[PBEsol with spin–orbit coupling] Sc3Mg3PdPt2 (space group P-62m): plasma energy ħω_p = 2.8 eV, Fermi velocity vF (rms) = 0.24 ×10⁶ m/s, electron–phonon coupling-weighted log-average phonon energy ħω_log = 7.8 meV, root-mean-square phonon energy ħω_2 weighted by electron–phonon coupling = 14 meV, electron-phonon coupling constant λ times mean square phonon energy = 150 meV², median phonon energy weighted by α²F(ω)/ω = 9.4 meV
[r2SCAN with spin–orbit coupling] CaBi2Te4 (space group R-3m), electron carriers (remark: The undoped crystal's own electrons and holes change the coefficient by 10 μV/K or more up to 10¹⁸ per cm³ at 300 K, up to 10¹⁹ at 600 K and up to 10¹⁹ at 900 K, and the second set's often at heavier doping and lower temperature too. Those values hang on the gap, and on giving electrons and holes the same relaxation time. r2SCAN usually makes a gap too narrow. HSE06 gives these bands a gap of 0.16 eV): largest ratio of power factor to scattering time at 300 K = 3.5 ×10¹⁰ W/(m K² s), largest ratio of power factor to scattering time at 600 K = 9.3 ×10¹⁰ W/(m K² s), largest ratio of power factor to scattering time at 900 K = 15 ×10¹⁰ W/(m K² s)
[r²SCAN] Ca2NF (space group Fd-3m): dimensionless Fröhlich hole–LO-phonon coupling strength = 8.7, dimensionless Fröhlich coupling strength for conduction electrons = 2.3
[r²SCAN] BaSrAg2Se2F2 (space group P4mm): effective longitudinal optical phonon frequency = 25 meV